Computed values

r²SCAN+rVV10 run on Ca2Ni7P4 in Pmn21 finished: shear modulus = 75 GPa, Young's modulus of elasticity = 192 GPa